Relaxed structures from a DFT study of the reaction O-AlMe(OiPr)* + H2O2 → O-Al(OMe)(OiPr)* + H2O (oxidant's insertion; following O-H* + AlMe2(OiPr) → O-AlMe(OiPr)* + CH4; the grafted Al is bonded to one O and one OH of the surface) on hydroxylated α-Al2O3(0001), with 15.3 bridging OH per nm²

They can include metastable forms and reference structures, such as a clean host or a free molecule. Learned potentials proposed many of the starting structures, and made any amorphous part.

A slab (Al50C4H30O86), relaxed in r2SCAN+rVV10 with the first 35 atoms held:
170
Lattice="12.5758 0 0 -6.2879 10.891 0 0 0 25" pbc="T T F"
Al 0.001 0 6
Al 8.085 1.556 6
Al 3.594 3.112 6
Al -0.897 4.668 6
Al 7.187 6.224 6
Al 2.696 7.78 6
Al -1.796 9.335 6
O 11.002 0.59 6.137
O 1.299 1.069 6.137
O 3.871 1.453 6.137
O 6.511 2.146 6.137
O 9.383 2.625 6.137
O -0.621 3.009 6.137
O 2.019 3.702 6.137
O 4.892 4.181 6.137
O 7.464 4.565 6.137
O -2.472 5.258 6.137
O 0.401 5.737 6.137
O 2.972 6.121 6.137
O 5.612 6.814 6.137
O -4.091 7.293 6.137
O -1.519 7.677 6.137
O 1.121 8.369 6.137
O 3.994 8.848 6.137
O 6.565 9.233 6.137
O -3.37 9.925 6.137
O -0.498 10.404 6.137
O 2.074 10.788 6.137
Al 5.39 1.038 7.002
Al 0.899 2.594 7.002
Al 8.984 4.149 7.002
Al 4.492 5.705 7.002
Al 0.001 7.261 7.002
Al -4.49 8.817 7.002
Al 3.594 10.373 7.002
Al 2.695 0.517 7.28
Al 10.78 2.075 7.281
Al 6.291 3.631 7.282
Al 1.795 5.187 7.277
Al -2.694 6.743 7.281
Al 5.392 8.298 7.283
Al 0.899 9.856 7.281
O 4.277 0.068 8.282
O 6.791 0.562 8.28
O 9.6 0.934 8.28
O -0.214 1.615 8.28
O 2.299 2.11 8.272
O 5.109 2.491 8.28
O 7.869 3.178 8.282
O 10.382 3.669 8.275
O 0.613 4.042 8.274
O 3.375 4.734 8.284
O 5.888 5.227 8.281
O 8.699 5.6 8.279
O -1.118 6.293 8.271
O 1.401 6.789 8.274
O 4.205 7.155 8.284
O 6.971 7.843 8.282
O -3.092 8.339 8.278
O -0.283 8.716 8.281
O 2.478 9.404 8.284
O 4.992 9.892 8.28
O -4.773 10.265 8.278
Al 3.597 3.102 9.144
Al -0.905 4.67 9.149
Al 2.692 7.785 9.15
Al 8.09 1.559 9.154
Al 7.191 6.221 9.154
Al -1.799 9.338 9.155
Al -6.283 10.881 9.154
Al 5.393 1.039 9.617
Al 0.887 2.573 9.6
Al 8.985 4.154 9.62
Al 4.493 5.71 9.608
Al -0.015 7.279 9.603
Al -4.486 8.813 9.617
Al 3.597 10.378 9.615
O 2.207 3.57 10.44
O 0.212 5.642 10.415
O 8.366 0.129 10.463
O 11.192 0.478 10.472
O 1.122 0.957 10.464
O 3.875 1.68 10.469
O 6.694 2.04 10.475
O 9.202 2.524 10.472
O -0.612 3.228 10.46
O 4.691 4.086 10.479
O 7.458 4.789 10.465
O -2.279 5.142 10.466
O 2.953 6.345 10.472
O 5.794 6.705 10.467
O 8.303 7.184 10.473
O -1.525 7.905 10.462
O 1.304 8.255 10.483
O 3.812 8.738 10.466
O 6.569 9.454 10.464
O -3.18 9.813 10.469
O -0.675 10.3 10.47
Al 1.756 5.146 11.251
Al 2.708 0.515 11.394
Al 10.791 2.076 11.403
Al 6.286 3.635 11.399
Al -2.685 6.726 11.411
Al 5.402 8.3 11.393
Al 0.913 9.87 11.389
Al -0.011 0.022 11.727
Al 8.071 1.59 11.728
Al 3.563 3.145 11.722
Al -0.875 4.665 11.736
Al 7.161 6.245 11.724
Al 2.7 7.809 11.728
Al -1.802 9.338 11.724
O -1.309 6.208 12.541
O 6.94 0.455 12.609
O 9.607 1.104 12.576
O -0.406 1.541 12.628
O 2.446 2.016 12.608
O 5.091 2.689 12.584
O 7.657 3.106 12.632
O -2.012 3.544 12.622
O 0.673 4.347 12.592
O 3.102 4.725 12.597
O 6.024 5.121 12.603
H 3.858 5.343 12.631
O 8.684 5.761 12.584
O 4.219 7.308 12.567
O 6.765 7.767 12.628
O -2.941 8.224 12.616
O -0.244 8.875 12.582
O 2.289 9.335 12.616
O 5.144 9.779 12.603
H 3.037 9.955 12.649
O -4.758 10.438 12.568
O -2.206 10.867 12.628
H 4.834 0.591 12.658
H 0.342 2.161 12.675
H 8.4 3.733 12.665
O 1.55 6.741 12.726
H 0.677 7.197 12.696
H 7.52 8.38 12.651
H 7.319 0.185 13.449
H 6.393 4.851 13.448
H 5.505 9.503 13.448
H 9.773 1.378 13.478
H 2.81 1.749 13.456
H 5.254 2.937 13.495
H -1.613 3.301 13.462
H 8.825 6.016 13.496
H -1.096 6.208 13.504
H 4.357 7.528 13.489
H -2.585 7.995 13.477
H -0.122 9.176 13.485
H -4.594 10.672 13.481
Al 1.379 5.281 13.913
O -0.084 5.84 14.768
H 4.444 5.133 14.938
H 3.809 3.489 15.12
O 2.397 5 15.275
H 0.94 8.18 15.448
H -0.83 8.37 15.398
C 3.688 4.53 15.464
C -0.167 6.419 16.05
C 0.006 7.933 15.959
H -2.323 6.444 16.054
H 3.937 4.544 16.532
H -1.613 4.97 16.729
H 0.639 6.016 16.676
C -1.506 6.054 16.67
H 0.019 8.396 16.949
H -1.611 6.47 17.675

A slab (Al50C4H30O86), relaxed in r2SCAN+rVV10 with the first 35 atoms held:
170
Lattice="12.5758 0 0 -6.2879 10.891 0 0 0 25" pbc="T T F"
Al 0.001 0 6
Al 8.085 1.556 6
Al 3.594 3.112 6
Al -0.897 4.668 6
Al 7.187 6.224 6
Al 2.696 7.78 6
Al -1.796 9.335 6
O 11.002 0.59 6.137
O 1.299 1.069 6.137
O 3.871 1.453 6.137
O 6.511 2.146 6.137
O 9.383 2.625 6.137
O -0.621 3.009 6.137
O 2.019 3.702 6.137
O 4.892 4.181 6.137
O 7.464 4.565 6.137
O -2.472 5.258 6.137
O 0.401 5.737 6.137
O 2.972 6.121 6.137
O 5.612 6.814 6.137
O -4.091 7.293 6.137
O -1.519 7.677 6.137
O 1.121 8.369 6.137
O 3.994 8.848 6.137
O 6.565 9.233 6.137
O -3.37 9.925 6.137
O -0.498 10.404 6.137
O 2.074 10.788 6.137
Al 5.39 1.038 7.002
Al 0.899 2.594 7.002
Al 8.984 4.149 7.002
Al 4.492 5.705 7.002
Al 0.001 7.261 7.002
Al -4.49 8.817 7.002
Al 3.594 10.373 7.002
Al 2.695 0.517 7.28
Al 10.78 2.075 7.281
Al 6.291 3.631 7.281
Al 1.796 5.187 7.277
Al -2.694 6.743 7.281
Al 5.392 8.298 7.282
Al 0.898 9.856 7.281
O 4.278 0.068 8.283
O 6.79 0.562 8.28
O 9.6 0.934 8.279
O -0.214 1.615 8.28
O 2.299 2.11 8.272
O 5.109 2.491 8.28
O 7.869 3.178 8.282
O 10.382 3.669 8.276
O 0.613 4.042 8.274
O 3.375 4.734 8.284
O 5.888 5.227 8.281
O 8.699 5.6 8.28
O -1.119 6.293 8.272
O 1.402 6.789 8.274
O 4.205 7.155 8.283
O 6.971 7.843 8.281
O -3.092 8.339 8.278
O -0.283 8.716 8.282
O 2.478 9.403 8.284
O 4.992 9.892 8.28
O -4.773 10.266 8.277
Al 3.598 3.102 9.145
Al -0.905 4.67 9.149
Al 2.692 7.785 9.149
Al 8.089 1.559 9.154
Al 7.191 6.222 9.155
Al -1.799 9.338 9.156
Al -6.282 10.881 9.154
Al 5.393 1.038 9.618
Al 0.887 2.573 9.599
Al 8.984 4.154 9.62
Al 4.493 5.71 9.608
Al -0.015 7.278 9.604
Al -4.485 8.813 9.616
Al 3.597 10.378 9.614
O 2.208 3.571 10.44
O 0.211 5.642 10.413
O 8.366 0.129 10.462
O 11.192 0.477 10.471
O 1.122 0.958 10.463
O 3.875 1.681 10.468
O 6.693 2.04 10.476
O 9.201 2.524 10.471
O -0.613 3.228 10.459
O 4.691 4.087 10.481
O 7.458 4.789 10.467
O -2.28 5.139 10.468
O 2.953 6.345 10.471
O 5.794 6.705 10.467
O 8.303 7.184 10.473
O -1.525 7.906 10.461
O 1.304 8.255 10.484
O 3.813 8.738 10.464
O 6.57 9.455 10.463
O -3.18 9.814 10.469
O -0.674 10.299 10.473
Al 1.754 5.147 11.249
Al 2.709 0.515 11.393
Al 10.79 2.074 11.397
Al 6.285 3.635 11.402
Al -2.686 6.726 11.412
Al 5.405 8.301 11.392
Al 0.914 9.869 11.39
Al -0.01 0.022 11.726
Al 8.07 1.59 11.728
Al 3.561 3.148 11.723
Al -0.877 4.665 11.738
Al 7.161 6.245 11.725
Al 2.704 7.809 11.726
Al -1.801 9.337 11.726
O -1.318 6.202 12.539
O 6.941 0.453 12.609
O 9.608 1.103 12.574
O -0.404 1.543 12.626
O 2.443 2.017 12.603
O 5.089 2.69 12.586
O 7.657 3.104 12.633
O -2.008 3.537 12.628
O 0.672 4.346 12.588
O 3.102 4.732 12.601
O 6.023 5.122 12.607
H 3.859 5.349 12.628
O 8.682 5.762 12.587
O 4.223 7.309 12.565
O 6.766 7.769 12.628
O -2.941 8.224 12.617
O -0.243 8.869 12.587
O 2.29 9.334 12.612
O 5.144 9.78 12.603
H 3.038 9.955 12.648
O -4.757 10.44 12.57
O -2.206 10.867 12.628
H 4.834 0.592 12.658
H 0.348 2.159 12.667
H 8.397 3.734 12.669
O 1.557 6.74 12.727
H 0.697 7.221 12.716
H 7.522 8.38 12.652
H 7.321 0.184 13.449
H -1.582 3.255 13.442
H 6.398 4.852 13.449
H 5.506 9.504 13.448
H 9.77 1.377 13.476
H 2.802 1.754 13.454
H 5.243 2.936 13.498
H 8.827 6.028 13.496
H -1.044 6.259 13.487
H 4.363 7.529 13.486
H -2.585 7.987 13.476
H -0.124 9.167 13.491
H -4.592 10.679 13.481
Al 1.38 5.282 13.909
O -0.019 6.019 14.743
H 4.35 4.672 14.976
H 3.505 3.119 15.115
H -2.439 5.079 15.185
O 2.301 4.803 15.284
C 3.514 4.16 15.479
H -2.368 6.772 15.728
C -2.053 5.748 15.96
C -0.531 5.68 16.013
H -0.238 4.649 16.269
H 3.749 4.121 16.549
H -0.239 7.641 16.849
H -2.503 5.469 16.915
H 1.127 6.529 17.075
C 0.039 6.607 17.073
H -0.335 6.354 18.068

A slab (Al50C4H30O86), relaxed in r2SCAN+rVV10 with the first 35 atoms held:
170
Lattice="12.5758 0 0 -6.2879 10.891 0 0 0 25" pbc="T T F"
Al 0.001 0 6
Al 8.085 1.556 6
Al 3.594 3.112 6
Al -0.897 4.668 6
Al 7.187 6.224 6
Al 2.696 7.78 6
Al -1.796 9.335 6
O 11.002 0.59 6.137
O 1.299 1.069 6.137
O 3.871 1.453 6.137
O 6.511 2.146 6.137
O 9.383 2.625 6.137
O -0.621 3.009 6.137
O 2.019 3.702 6.137
O 4.892 4.181 6.137
O 7.464 4.565 6.137
O -2.472 5.258 6.137
O 0.401 5.737 6.137
O 2.972 6.121 6.137
O 5.612 6.814 6.137
O -4.091 7.293 6.137
O -1.519 7.677 6.137
O 1.121 8.369 6.137
O 3.994 8.848 6.137
O 6.565 9.233 6.137
O -3.37 9.925 6.137
O -0.498 10.404 6.137
O 2.074 10.788 6.137
Al 5.39 1.038 7.002
Al 0.899 2.594 7.002
Al 8.984 4.149 7.002
Al 4.492 5.705 7.002
Al 0.001 7.261 7.002
Al -4.49 8.817 7.002
Al 3.594 10.373 7.002
Al 2.695 0.517 7.28
Al 10.78 2.075 7.281
Al 6.291 3.631 7.282
Al 1.795 5.187 7.277
Al -2.694 6.743 7.281
Al 5.392 8.298 7.283
Al 0.899 9.857 7.281
O 4.278 0.068 8.283
O 6.79 0.562 8.28
O 9.6 0.933 8.28
O -0.215 1.616 8.28
O 2.299 2.111 8.273
O 5.109 2.491 8.28
O 7.869 3.178 8.282
O 10.382 3.669 8.276
O 0.613 4.042 8.275
O 3.375 4.734 8.284
O 5.888 5.227 8.281
O 8.699 5.6 8.279
O -1.118 6.293 8.272
O 1.401 6.789 8.274
O 4.205 7.155 8.282
O 6.971 7.843 8.281
O -3.092 8.339 8.278
O -0.283 8.716 8.282
O 2.477 9.403 8.284
O 4.992 9.892 8.28
O -4.773 10.266 8.277
Al 3.597 3.103 9.144
Al 2.692 7.784 9.148
Al 8.09 1.559 9.154
Al -0.905 4.67 9.15
Al 7.192 6.221 9.154
Al -1.799 9.337 9.154
Al -6.282 10.882 9.154
Al 5.393 1.038 9.617
Al 0.887 2.575 9.601
Al 8.985 4.154 9.62
Al 4.493 5.709 9.608
Al -0.015 7.277 9.604
Al -4.486 8.812 9.616
Al 3.597 10.378 9.614
O 2.205 3.573 10.442
O 0.211 5.642 10.417
O 8.365 0.127 10.463
O 11.192 0.478 10.471
O 1.121 0.958 10.464
O 3.873 1.68 10.468
O 6.693 2.039 10.475
O 9.201 2.523 10.471
O -0.613 3.228 10.462
O 4.691 4.086 10.479
O 7.457 4.788 10.465
O -2.279 5.141 10.467
O 2.955 6.345 10.469
O 5.794 6.705 10.467
O 8.303 7.183 10.473
O -1.524 7.906 10.463
O 1.303 8.254 10.485
O 3.813 8.738 10.465
O 6.57 9.455 10.464
O -3.18 9.814 10.468
O -0.675 10.3 10.472
Al 1.755 5.151 11.257
Al 2.707 0.515 11.393
Al 10.79 2.075 11.402
Al 6.285 3.634 11.399
Al -2.685 6.725 11.413
Al 5.405 8.301 11.393
Al 0.913 9.868 11.389
Al -0.011 0.023 11.726
Al 8.07 1.589 11.728
Al 3.562 3.145 11.721
Al -0.878 4.665 11.739
Al 7.161 6.245 11.724
Al 2.706 7.809 11.724
Al -1.803 9.338 11.723
O -1.318 6.202 12.545
O 6.943 0.451 12.613
O 9.606 1.101 12.575
O -0.407 1.541 12.628
O 2.444 2.016 12.605
O 5.091 2.686 12.583
O 7.656 3.104 12.632
O -2.016 3.54 12.621
O 0.666 4.348 12.6
O 3.104 4.725 12.597
O 6.023 5.12 12.606
H 3.859 5.345 12.63
O 8.682 5.76 12.583
O 4.223 7.308 12.566
O 6.766 7.768 12.627
O -2.945 8.226 12.613
O -0.249 8.875 12.594
O 2.289 9.331 12.615
O 5.144 9.779 12.603
O -4.758 10.441 12.571
O -2.207 10.867 12.627
H 4.83 0.595 12.656
H 0.34 2.162 12.675
H 8.4 3.73 12.664
O 1.568 6.728 12.716
H 0.699 7.189 12.709
H 7.522 8.379 12.651
H 3.037 9.951 12.651
H 7.336 0.183 13.448
H 6.398 4.849 13.447
H 5.506 9.504 13.448
H 9.774 1.373 13.478
H 2.806 1.752 13.454
H 5.249 2.929 13.495
H -1.616 3.292 13.46
H 8.831 6.008 13.494
H -1.041 6.236 13.494
H 4.36 7.53 13.487
H -2.592 7.997 13.476
H -0.146 9.225 13.481
H -4.596 10.687 13.482
Al 1.39 5.266 13.919
O -0.038 5.941 14.748
H 4.417 4.716 14.914
H 3.577 3.166 15.107
H 1.098 8.316 15.142
O 2.374 4.849 15.274
C 3.595 4.214 15.449
C -0.142 6.711 15.927
H -1.087 7.282 15.858
C 1 7.715 16.051
H 1.942 7.183 16.204
H 3.857 4.197 16.513
H 0.839 8.387 16.898
H -1.059 5.113 17.045
C -0.224 5.808 17.148
H 0.699 5.231 17.229
H -0.366 6.389 18.062

A slab (Al50C4H30O86), relaxed in r2SCAN+rVV10 with the first 35 atoms held:
170
Lattice="12.5758 0 0 -6.2879 10.891 0 0 0 25" pbc="T T F"
Al 0.001 0 6
Al 8.085 1.556 6
Al 3.594 3.112 6
Al -0.897 4.668 6
Al 7.187 6.224 6
Al 2.696 7.78 6
Al -1.796 9.335 6
O 11.002 0.59 6.137
O 1.299 1.069 6.137
O 3.871 1.453 6.137
O 6.511 2.146 6.137
O 9.383 2.625 6.137
O -0.621 3.009 6.137
O 2.019 3.702 6.137
O 4.892 4.181 6.137
O 7.464 4.565 6.137
O -2.472 5.258 6.137
O 0.401 5.737 6.137
O 2.972 6.121 6.137
O 5.612 6.814 6.137
O -4.091 7.293 6.137
O -1.519 7.677 6.137
O 1.121 8.369 6.137
O 3.994 8.848 6.137
O 6.565 9.233 6.137
O -3.37 9.925 6.137
O -0.498 10.404 6.137
O 2.074 10.788 6.137
Al 5.39 1.038 7.002
Al 0.899 2.594 7.002
Al 8.984 4.149 7.002
Al 4.492 5.705 7.002
Al 0.001 7.261 7.002
Al -4.49 8.817 7.002
Al 3.594 10.373 7.002
Al 2.695 0.517 7.28
Al 10.78 2.075 7.281
Al 6.291 3.631 7.281
Al 1.796 5.187 7.278
Al -2.694 6.743 7.281
Al 5.392 8.298 7.282
Al 0.899 9.856 7.281
O 4.278 0.068 8.283
O 6.791 0.562 8.28
O 9.6 0.933 8.28
O -0.214 1.615 8.28
O 2.299 2.11 8.272
O 5.109 2.491 8.28
O 7.869 3.178 8.282
O 10.382 3.669 8.276
O 0.613 4.042 8.274
O 3.375 4.734 8.284
O 5.888 5.227 8.281
O 8.7 5.6 8.279
O -1.118 6.294 8.272
O 1.402 6.789 8.274
O 4.205 7.155 8.283
O 6.971 7.843 8.281
O -3.092 8.34 8.278
O -0.283 8.716 8.282
O 2.478 9.403 8.284
O 4.992 9.892 8.28
O -4.773 10.266 8.278
Al 3.598 3.102 9.144
Al -0.905 4.67 9.149
Al 8.09 1.56 9.154
Al 7.192 6.222 9.155
Al 2.692 7.785 9.15
Al -1.799 9.338 9.156
Al -6.282 10.881 9.155
Al 5.393 1.039 9.618
Al 0.887 2.573 9.6
Al 8.986 4.154 9.62
Al 4.493 5.71 9.607
Al -0.014 7.278 9.604
Al -4.485 8.813 9.617
Al 3.597 10.378 9.615
O 2.207 3.57 10.439
O 0.212 5.642 10.415
O 8.366 0.129 10.463
O 11.192 0.478 10.472
O 1.122 0.958 10.464
O 3.875 1.68 10.468
O 6.694 2.041 10.475
O 9.202 2.524 10.471
O -0.612 3.228 10.46
O 4.692 4.086 10.479
O 7.459 4.789 10.465
O -2.278 5.142 10.466
O 2.954 6.345 10.471
O 5.795 6.705 10.467
O 8.304 7.184 10.473
O -1.525 7.905 10.462
O 1.304 8.255 10.484
O 3.812 8.738 10.466
O 6.57 9.455 10.465
O -3.18 9.814 10.47
O -0.675 10.3 10.471
Al 1.756 5.147 11.251
Al 2.708 0.515 11.394
Al 10.791 2.076 11.402
Al 6.286 3.636 11.399
Al -2.685 6.726 11.411
Al 5.403 8.301 11.394
Al 0.913 9.87 11.39
Al -0.011 0.023 11.727
Al 8.071 1.59 11.728
Al 3.563 3.145 11.721
Al -0.875 4.665 11.736
Al 7.163 6.246 11.724
Al 2.701 7.808 11.728
Al -1.802 9.339 11.725
O -1.309 6.208 12.541
O 6.94 0.454 12.609
O 9.607 1.104 12.576
O -0.405 1.542 12.627
O 2.447 2.016 12.608
O 5.091 2.69 12.586
O 7.658 3.106 12.632
O -2.012 3.543 12.621
O 0.672 4.346 12.591
O 3.103 4.725 12.594
O 6.026 5.122 12.605
H 3.857 5.346 12.627
O 8.684 5.762 12.585
O 4.22 7.307 12.566
O 6.766 7.768 12.628
O -2.942 8.225 12.616
O -0.244 8.874 12.584
O 2.289 9.334 12.616
O 5.143 9.779 12.603
O -4.758 10.44 12.572
O -2.205 10.868 12.628
H 4.835 0.591 12.658
H 0.342 2.163 12.674
H 8.401 3.732 12.665
O 1.553 6.737 12.726
H 0.681 7.194 12.699
H 7.52 8.381 12.653
H 3.037 9.954 12.651
H 6.403 4.848 13.445
H 5.505 9.504 13.449
H 7.317 0.186 13.451
H 9.772 1.379 13.478
H 2.815 1.75 13.454
H 5.248 2.94 13.496
H -1.612 3.299 13.46
H 8.825 6.019 13.496
H -1.095 6.216 13.503
H 4.361 7.52 13.488
H -2.589 7.998 13.479
H -0.121 9.176 13.486
H -4.597 10.688 13.482
Al 1.378 5.275 13.914
O -0.077 5.856 14.766
H 4.427 4.911 14.892
H 3.674 3.334 15.193
O 2.385 4.957 15.275
H -0.788 8.382 15.44
C 3.641 4.402 15.47
H 0.979 8.162 15.495
C 0.038 7.922 15.997
C -0.16 6.411 16.059
H -2.317 6.481 16.057
H 3.917 4.464 16.53
H -1.638 4.973 16.692
H 0.637 5.983 16.683
C -1.509 6.056 16.665
H 0.053 8.366 16.996
H -1.61 6.445 17.68

A slab (Al50C4H30O86), relaxed in r2SCAN+rVV10 with the first 35 atoms held:
170
Lattice="12.5758 0 0 -6.2879 10.891 0 0 0 25" pbc="T T F"
Al 0.001 0 6
Al 8.085 1.556 6
Al 3.594 3.112 6
Al -0.897 4.668 6
Al 7.187 6.224 6
Al 2.696 7.78 6
Al -1.796 9.335 6
O 11.002 0.59 6.137
O 1.299 1.069 6.137
O 3.871 1.453 6.137
O 6.511 2.146 6.137
O 9.383 2.625 6.137
O -0.621 3.009 6.137
O 2.019 3.702 6.137
O 4.892 4.181 6.137
O 7.464 4.565 6.137
O -2.472 5.258 6.137
O 0.401 5.737 6.137
O 2.972 6.121 6.137
O 5.612 6.814 6.137
O -4.091 7.293 6.137
O -1.519 7.677 6.137
O 1.121 8.369 6.137
O 3.994 8.848 6.137
O 6.565 9.233 6.137
O -3.37 9.925 6.137
O -0.498 10.404 6.137
O 2.074 10.788 6.137
Al 5.39 1.038 7.002
Al 0.899 2.594 7.002
Al 8.984 4.149 7.002
Al 4.492 5.705 7.002
Al 0.001 7.261 7.002
Al -4.49 8.817 7.002
Al 3.594 10.373 7.002
Al 2.695 0.517 7.28
Al 10.779 2.075 7.281
Al 6.291 3.631 7.283
Al 1.795 5.187 7.278
Al -2.695 6.743 7.28
Al 5.392 8.298 7.283
Al 0.898 9.857 7.281
O 4.277 0.068 8.283
O 6.791 0.562 8.28
O 9.6 0.933 8.28
O -0.215 1.615 8.28
O 2.299 2.11 8.272
O 5.109 2.491 8.281
O 7.869 3.178 8.283
O 10.382 3.669 8.275
O 0.613 4.042 8.274
O 3.375 4.734 8.285
O 5.888 5.226 8.281
O 8.699 5.6 8.279
O -1.118 6.293 8.271
O 1.401 6.789 8.275
O 4.205 7.155 8.284
O 6.97 7.842 8.282
O -3.093 8.339 8.277
O -0.283 8.716 8.281
O 2.477 9.403 8.284
O 4.992 9.892 8.28
O -4.773 10.265 8.278
Al 3.597 3.102 9.144
Al -0.906 4.669 9.149
Al 2.692 7.785 9.149
Al 8.09 1.559 9.155
Al 7.191 6.221 9.154
Al -1.8 9.338 9.154
Al -6.283 10.881 9.155
Al 5.392 1.039 9.617
Al 0.887 2.574 9.6
Al 8.985 4.153 9.62
Al 4.492 5.709 9.609
Al -0.015 7.278 9.603
Al -4.487 8.813 9.617
Al 3.597 10.378 9.615
O 2.206 3.57 10.439
O 0.211 5.642 10.415
O 8.365 0.128 10.464
O 11.191 0.477 10.472
O 1.121 0.957 10.465
O 3.874 1.68 10.469
O 6.693 2.04 10.476
O 9.202 2.524 10.472
O -0.613 3.228 10.46
O 4.691 4.085 10.48
O 7.458 4.789 10.466
O -2.279 5.141 10.466
O 2.953 6.344 10.472
O 5.792 6.704 10.468
O 8.303 7.184 10.473
O -1.525 7.905 10.462
O 1.304 8.255 10.483
O 3.811 8.738 10.466
O 6.568 9.453 10.464
O -3.18 9.813 10.469
O -0.676 10.3 10.47
Al 1.756 5.147 11.252
Al 2.708 0.513 11.396
Al 10.79 2.076 11.403
Al 6.286 3.635 11.4
Al -2.685 6.725 11.412
Al 5.401 8.3 11.394
Al 0.912 9.87 11.388
Al -0.012 0.022 11.727
Al 8.071 1.589 11.729
Al 3.563 3.144 11.722
Al -0.874 4.664 11.736
Al 7.161 6.245 11.724
Al 2.698 7.808 11.727
Al -1.802 9.338 11.723
O -1.306 6.208 12.541
O 6.941 0.454 12.61
O 9.608 1.104 12.576
O -0.407 1.542 12.627
O 2.446 2.016 12.608
O 5.091 2.689 12.586
O 7.657 3.105 12.633
O -2.012 3.545 12.622
O 0.674 4.344 12.591
O 3.102 4.724 12.596
O 6.024 5.121 12.604
H 3.858 5.342 12.631
O 8.685 5.762 12.585
O 4.217 7.309 12.568
O 6.765 7.767 12.628
O -2.941 8.224 12.616
H 7.52 8.38 12.65
O -0.245 8.876 12.582
O 2.288 9.333 12.616
O 5.144 9.779 12.605
O -4.759 10.437 12.569
O -2.207 10.866 12.628
H 4.83 0.592 12.659
H 0.341 2.163 12.673
H 8.401 3.731 12.666
O 1.548 6.736 12.723
H 0.674 7.188 12.69
H 3.039 9.951 12.651
H 7.325 0.182 13.448
H 6.391 4.852 13.449
H 5.511 9.5 13.447
H 9.775 1.375 13.479
H 2.804 1.755 13.459
H 5.251 2.937 13.496
H -1.613 3.302 13.462
H 8.823 6.016 13.497
H -1.099 6.201 13.505
H 4.346 7.534 13.49
H -2.584 7.996 13.477
H -0.125 9.18 13.484
H -4.594 10.667 13.482
Al 1.383 5.274 13.912
O -0.081 5.822 14.771
H 4.445 5.112 14.878
H 3.816 3.483 15.179
O 2.407 5.001 15.273
H -0.895 8.319 15.398
C 3.703 4.544 15.46
H 0.88 8.187 15.458
C -0.049 7.911 15.965
H -2.326 6.343 16.084
C -0.17 6.393 16.055
H 3.979 4.625 16.518
H -1.556 4.893 16.747
C -1.489 5.981 16.691
H 0.657 6.015 16.671
H -0.055 8.376 16.953
H -1.597 6.39 17.697
